Simulation summary

| crystal | symmetry | case | theory | remark | IP [eV] |
|---|---|---|---|---|---|
| ordered Mg0.5Hg0.5Se0.5Te0.5(11-20) | R3m | 8.9 Å thick film | WC | - | 5.5 |
| AlCl3 | - | germanium replacing aluminum (Ge_{Al}) in a sheet, with 12.5% germanium | PBE | - | 6.3 |
| InGaAlAs3(010) | Imm2 | 6.2 Å thick film | PBEsol | - | 5.0 |
| CsScF4(100) | I-4m2 | 8.1 Å thick film | optB88-vdW | - | 8.3 |
| monoclinic InSe | C2/m | two-dimensional crystal, N = 4 layers | PBE+D3(BJ) | - | 5.4 |
| θ-Al2O3(001) | C2/m | 16.4 Å thick film | PBEsol | - | 6.6 |
| ordered Sn0.5Ge0.5(0001) | R-3m | H-terminated 7.2 Å slab | PBE | - | 4.7 |
| CsLiCrO4(110) | F-43m | 8.7 Å thick film | PBE | doubtful | 6.3 |